First-principles data

Within DFT-r2SCAN, Cl_i in an amorphous-Al2O3 stack bounded by Mo(110) electrodes, with 6.2 more O atoms per nm² (interface 1, 2.2 Å from the electrode's surface plane, 8.9×10¹³ /cm²) (remark: one site in one model; includes another atom's leaving its site) is found to have a Bader charge transfer from defect to electrode, in electrons gained by the electrode of -0.40, a closest-neighbor bond length of the Cl atom, to Al of 2.22 Å and a Bader charge on Cl of -0.85 e.
Within DFT-HSE06, F substituting for O in a stack of amorphous Al2O3 sandwiched between TaN(001) electrodes (2.0 Å from the outermost electrode layer at interface 1, site with 2 Al + 1 Ta nearest neighbours, areal density 8.0×10¹³ cm⁻²) (remark: one site in one model) is found to have a Bader charge transfer from defect to electrode, in electrons gained by the electrode of 0.57 and a Bader charge on F of -0.91 e.
Within LAK, an O vacancy in an Mo(110)-electrode stack of amorphous SiO2 holding 1.8 more O per nm² (amorphous SiO2 region, 3.6 Å away from the last atomic plane of the electrode at interface 2, bonded to 2×Si, 8.9×10¹³ cm⁻²) (remark: one site in one model) is found to have a Bader charge transfer from defect to electrode, in electrons gained by the electrode of -0.06.
V_O in TiN(001)/a-HfO2/TiN(001) with 5.2×10¹⁴ cm⁻² extra O (2.1 Å from the outermost electrode layer at interface 2, site with 2 Hf + 1 Ti nearest neighbours, areal density 8.6×10¹³ cm⁻²) was studied in DFT-PBEsol (remark: one site in one model; includes another atom's leaving its site), where its Bader charge transfer from defect to electrode, in electrons gained by the electrode equals 0.74.
Within DFT-PBEsol, H_i in an m-HfO2(001) stack with TaN(001) electrodes on both sides (interface 1, 1.8 Å from the electrode's surface plane, 7.5×10¹³ /cm²) (remark: one site in one model) is found to have a Bader charge transfer from defect to electrode, in electrons gained by the electrode of -0.11 and a Bader charge on H of -0.58 e.
N on O's site in a stack of amorphous SiO2 between TaN(001) electrodes with 4.0 more O per nm² (2.3 Å from the electrode's outer plane at interface 1, at a site bonded to 1 Si + 1 Ta, 8.0×10¹³ per cm²) was studied in DFT-PBEsol (remark: one site in one model), where its Bader charge transfer from defect to electrode, in electrons gained by the electrode equals -0.21 and its Bader charge on N equals -1.60 e.
Within DFT-HSE06, La on Si's site in a stack of amorphous SiO2 between Ru(0001) electrodes with 1.1 more O per nm² (2.8 Å from the electrode's outer plane at interface 1, at a site bonded to 4 O, 10.5×10¹³ per cm²) (remark: one site in one model; includes another atom's leaving its site; run without spin) is found to have a Bader charge transfer from defect to electrode, in electrons gained by the electrode of -0.28 and a Bader charge on La of 2.17 e.
interstitial H in a stack of orthorhombic Hf0.5Zr0.5O2 between TiN(111) electrodes (interface 2, 1.8 Å from the electrode's surface plane, 6.3×10¹³ /cm²) was studied in DFT-HSE06 (remark: one site in one model; run without spin), where its Bader charge transfer from defect to electrode, in electrons gained by the electrode equals -0.13 and its Bader charge on H equals -0.67 e.
Within DFT-HSE06, an O vacancy in a stack of amorphous Al2O3 between Ru(0001) electrodes (3.5 Å from the electrode's outer plane at interface 1, in the amorphous Al2O3, at a site bonded to 3 Al, 10.5×10¹³ per cm²) (remark: one site in one model; run without spin) is found to have a Bader charge transfer from defect to electrode, in electrons gained by the electrode of 1.16 and a minimum Al–Al separation across the vacancy of 3.11 Å.
an O vacancy in a stack of monoclinic HfO2(001) between TaC(001) electrodes (2.1 Å from the electrode's outer plane at interface 2, at a site bonded to 2 Hf + 1 Ta, 7.5×10¹³ per cm²) was studied in LAK (remark: one site in one model; includes another atom's leaving its site), where its Bader charge transfer from defect to electrode, in electrons gained by the electrode equals 1.41.
Within LAK, an O vacancy in a stack of monoclinic HfO2(010) between Mo(110) electrodes (4.4 Å from the electrode's outer plane at interface 1, in the monoclinic HfO2, at a site bonded to 3 Hf, 9.4×10¹³ per cm²) (remark: one site in one model) is found to have a Bader charge transfer from defect to electrode, in electrons gained by the electrode of 0.28.
La substituting for Hf in a W(110)/monoclinic HfO2(010)/W(110) stack (2.6 Å from the outer electrode plane, interface 1, nearest neighbours 5 O, 9.4×10¹³ per cm²) was studied in DFT-HSE06 (remark: one site in one model), where its Bader charge transfer from defect to electrode, in electrons gained by the electrode equals -0.36 and its Bader charge on La equals 1.98 e.